DFT results

With HSE06, we obtain for an Au_{C} center in cubic diamond (carbon) (charge +1, spin 1, about C3v symmetry, nucleus: C with 3 C at 1.49 to 1.51 Å and 1 Au at 1.90 Å, 1.9 Å from the atom with the most spin, mean of 3 alike) a ¹³C hyperfine tensor eigenvalue with the smallest absolute value of 1.46 MHz, a principal ¹³C hyperfine coupling constant of intermediate magnitude of 3.40 MHz, a ¹³C hyperfine tensor eigenvalue with the largest absolute value of 66.5 MHz and a core spin-polarisation contribution to the ¹³C Fermi contact term of -26.6 MHz.